Simulation summary

1. orthorhombic Li2TlCl3 (Immm, no. 71), (010) facet, slab thickness = 7.7 Å: LDA (remark: doubtful: it includes the strain energy of another functional's geometry) surface energy γ 0.2 J/m^2
2. monoclinic Ti2Se3 (P2_1/m, no. 11), (010) facet, slab thickness = 7.0 Å: LDA (remark: doubtful: it includes the strain energy of another functional's geometry) surface energy γ 1.0 J/m^2
3. orthorhombic HfTi2SiO8 (Cmm2, no. 35), (010) facet, slab thickness = 9.7 Å: r2SCAN surface energy γ 1.1 J/m^2
4. tetragonal Zr3Au (P4/mmm, no. 123), (110) facet, slab thickness = 11.3 Å: r2SCAN surface energy γ 1.7 J/m^2
5. orthorhombic MoPd2 (Cmcm, no. 63), (001) facet, slab thickness = 11.1 Å: SOGGA (remark: doubtful: it includes the strain energy of another functional's geometry) surface energy γ 2.2 J/m^2
6. tetragonal IrRh2Pt (P4/mmm, no. 123), (110) facet, slab thickness = 5.7 Å: HSE06 (remark: doubtful: it includes the strain energy of another functional's geometry) surface energy γ 2.7 J/m^2
7. Sc3NiAu2 (P-3m1), (10-10) surface, 4.0 Å film: HSEsol (remark: doubtful: it includes the strain energy of another functional's geometry) surface energy γ 1.4 J/m^2
8. Hf4IrAu (P4/mmm), (110) surface, 6.8 Å film: HSE06 (remark: doubtful: it includes the strain energy of another functional's geometry) surface energy γ 2.0 J/m^2
9. Ni3AgAl4 (P4/mmm), (110) surface, 10.2 Å film: PBEsol surface energy γ 1.6 J/m^2
10. tetragonal BaAg2InSe4 (I-42m, no. 121), (100) facet, slab thickness = 3.6 Å: PBEsol surface energy γ 0.4 J/m^2
11. monoclinic La2Mn2CGe2 (C2/m, no. 12), (010) facet, slab thickness = 10.2 Å: PBEsol (remark: doubtful) surface energy γ 1.7 J/m^2
12. tetragonal Sr3YZn4 (P4/mmm, no. 123), (110) facet, slab thickness = 10.6 Å: vdW-DF-C09 (remark: doubtful: it includes the strain energy of another functional's geometry) surface energy γ 1.1 J/m^2
13. monoclinic MnCu2Zn6 (C2/m, no. 12), (100) facet, slab thickness = 10.5 Å: HSE06 (remark: not the ground state; doubtful: it includes the strain energy of another functional's geometry) surface energy γ 1.1 J/m^2
14. monoclinic Pt7Ag4 (C2/m, no. 12), (001) facet, slab thickness = 13.4 Å: SG4 (remark: doubtful: it includes the strain energy of another functional's geometry) surface energy γ 1.9 J/m^2
15. hexagonal ScAu5 (P-62m, no. 189), (10-10) facet, slab thickness = 17.3 Å: r2SCAN surface energy γ 1.0 J/m^2
16. half-Heusler LiGaSi, (110) facet, slab thickness = 16.4 Å: PET-OMat-S+D3(BJ) (machine-learned potential) surface energy γ 1.1 J/m^2